According to BEEF-vdW, a (110)-oriented Ta2Ru3Al surface (P4/mmm) (film thickness 8.8 Å) (remark: doubtful) has a DOS within ~0.2 eV of EF of 0.490 states/eV per atom. At the r2SCAN+SOC level, Pd6SnSb2 (P-62m) shows a DOS within ~0.2 eV of EF of 0.363 states/eV per atom. According to DFT (PBEsol), the (110) surface of Mn3Fe4 (C2/m) (11.4 Å film) (remark: doubtful) has a DOS within ~0.2 eV of EF of 1.358 states/eV per atom, a spin polarization near the Fermi level of 21.63 % and a highest spin magnetic moment among all atomic sites of 2.381 Bohr magnetons. According to DFT (PBEsol), BaAuSn3 (I4mm) has a DOS within ~0.2 eV of EF of 0.265 states/eV per atom.